DFT results

NpB12 [Fm-3m], (001) surface plane, film 3.7 angstroms in thickness by v2-sregTM -> density of states within about 0.2 eV of the Fermi level 0.499 states/eV per atom, spin polarisation near the Fermi level 19.04 %, largest spin moment on one atom 3.420 μB
GaAuNi2, (100) film, roughly 9 angstroms thick, using the ordered phase's crystallographic axes, outermost nickel atoms replaced by palladium by r²SCAN -> density of states within about 0.2 eV of the Fermi level 0.465 states/eV per atom